- Ag2ZnGeTe4 (space group #121): r²SCAN+rVV10 Ag 4d orbital occupancy per atom 9.9, EF-referenced center of mass of the occupied Ag 4d partial DOS -4.26 eV, Zn 3d orbital occupancy per atom 10, EF-referenced center of mass of the occupied Zn 3d partial DOS -7.47 eV, Ge 4s orbital occupancy per atom 1.4, EF-referenced center of mass of the occupied Ge 4s partial DOS -9.82 eV
- Sc4Pd2AuIn (space group #166): r²SCAN DOS(EF) 0.64 per eV per atom